{"formula": "InGaSb₂(100) [zincblende (110)] covered by Ru₂B₃(10-10)", "xc": "r²SCAN+rVV10", "shortest film–substrate distance [Å]": 2.17, "interface dipole barrier [eV]": 0.859}
{"formula": "Si(100) covered by Ag₃Sn(001)", "xc": "r²SCAN+rVV10", "remark": "this method failed a lab check: work of separation", "work of separation per unit area [J m⁻²]": 1.71}
{"formula": "CuSe₂(101)/Mg₃Sb₂(10-11) Schottky contact", "xc": "r²SCAN+rVV10 with HSE06 band edges", "remark": "this method failed a lab check: a barrier's change between two metals on one substrate", "n-SBH [eV]": 0.871, "p-SBH [eV]": -0.353}
{"formula": "Mo(100)/RbCaF₃(100) Schottky contact", "xc": "r²SCAN+rVV10 with HSE06 band edges", "remark": "this method failed a lab check: a barrier's change between two metals on one substrate", "n-SBH [eV]": 1.84, "p-SBH [eV]": 6.88}
{"formula": "2D heterostructure phosphorene/WS₂", "xc": "r²SCAN+rVV10", "interface binding energy [meV/Å^2]": 18.8, "d_int [Å]": 3.45, "interfacial dipole step ΔV [eV]": 0.0358}
{"formula": "Hf₅Al₃N(10-10)/CaSnF₆(01-12) Schottky contact", "xc": "r²SCAN+rVV10 with HSE06 band edges", "remark": "this method failed a lab check: a barrier's change between two metals on one substrate", "n-SBH [eV]": 1.94, "p-SBH [eV]": 6.03}
{"formula": "AlGaAs₂(100) [zincblende (110)] covered by RhTe(10-10), coincidence cell 3", "xc": "r²SCAN+rVV10", "shortest film–substrate distance [Å]": 2.57, "interface dipole barrier [eV]": 0.122}
{"formula": "P-3m1 NiTe2(0001) on Im-3m W(110), fit 2", "xc": "r²SCAN+rVV10", "work of separation per unit area [J m⁻²]": 2.36, "shortest film–substrate distance [Å]": 2.68, "CPD [eV]": -0.276}
{"formula": "L12 AlZr₃", "xc": "DFT-r2SCAN", "shear modulus of elasticity [GPa]": 59, "modulus of elasticity [GPa]": 149, "measured": "Young's modulus 135 GPa (L1_2)"}
{"formula": "rock salt zirconium nitride", "sg": "Fm-3m", "xc": "DFT-r2SCAN", "total magnetic moment per atom [Bohr magnetons per atom]": 0.00}
{"formula": "TiO₂(101) (P4₂/mnm) covered by Ag₂GeO₃(010)", "xc": "r²SCAN+rVV10", "work of separation per unit area [J m⁻²]": 1.62, "shortest film–substrate distance [Å]": 1.76, "interface dipole barrier [eV]": -1.06}
{"formula": "TmN(100) covered by Fe₂O₃(10-11)", "xc": "r²SCAN+rVV10", "work of separation per unit area [J m⁻²]": 1.71, "shortest film–substrate distance [Å]": 1.96, "interface dipole barrier [eV]": 1.36}